{"formula": "Ba2HgMgO4", "sg": "P4/mmm", "xc": "DFT-PBEsol", "electron effective mass [m_0]": 1.05}
{"formula": "HgAsNI2", "sg": "Amm2, No. 38", "case": "pressurized to 6 GPa", "xc": "rev-vdW-DF2", "unit-cell edge length a [Å]": 3.761, "length of lattice vector b [Å]": 9.537, "cell length c [Å]": 7.027, "mass density [g cm⁻³]": 7.158, "⟨dNN⟩ [Å]": 2.287, "shortest Hg nearest-neighbour distance [Å]": 2.081}
{"formula": "Pt4AlTlP3I3", "sg": "P3m1", "case": "-3% uniaxial strain along [0001]", "xc": "DFT-PBE", "remark": "doubtful: it relaxed to a cell whose proportions differ from the given one's by over 8%", "volume [Å3/atom]": 24}
{"formula": "Co2PBr", "sg": "P-6m2, No. 187", "case": "-1.5% equibiaxial strain in (0001)", "xc": "DFT-PBE", "remark": "without LO-TO splitting", "highest-frequency Γ mode without LO–TO splitting [cm^-1]": 417}
{"formula": "LuGa2AlO6", "sg": "R3, No. 146", "xc": "DFT-PBE", "remark": "without LO-TO splitting", "highest-frequency Γ mode without LO–TO splitting [cm^-1]": 657}
{"formula": "Cu2AsCl", "sg": "P3m1, No. 156", "case": "-1% equibiaxial strain in (0001)", "xc": "MACE-MPA-0 (machine-learned potential)", "strain energy Es [meV/atom]": 0.705, "average in-plane normal stress (+ tensile, − compressive) [GPa]": -0.657}
{"formula": "Pb2TiHfO6", "sg": "P4/mmm, No. 123", "xc": "DFT-PBE", "volume [Å3/atom]": 13}
{"formula": "CoNi2Si6", "sg": "P-3m1", "xc": "PW91", "computed band gap [eV]": 0.0}
{"formula": "ordered Ga0.5Al0.5P", "sg": "P3m1, No. 156", "case": "uniaxial strain ∥ [0001]: +1%, transverse dimensions constant", "xc": "GLLB-SC", "electron effective mass [m_0]": 0.30}
{"formula": "HfMoN2", "sg": "P-3m1", "case": "+1.5% biaxial strain in the (0001) plane", "xc": "DFT-PBE", "unit-cell edge length a [Å]": 3.006, "cell length c [Å]": 5.752, "mass density [g cm⁻³]": 11.16, "⟨dNN⟩ [Å]": 2.245, "shortest N nearest-neighbour distance [Å]": 2.236, "longest center-to-vertex distance in the N coordination polyhedron [Å]": 2.272}
{"formula": "NiSnO2Cl2", "case": "sheet", "xc": "DFT-PBE", "maximum site-projected spin moment [μB]": 1.548}
{"formula": "ScInGaN3", "sg": "Cm, No. 8", "case": "-0.8% equibiaxial strain in (100)", "xc": "DFT (LDA)", "computed band gap [eV]": 1.4}